First-principles data

Within HSE12s, Bi$_4$Ga$_7$P$_2$Sb (R3m, no. 160) (remark: doubtful) is found to have a theoretical minimum vertical band gap of 0.201 eV.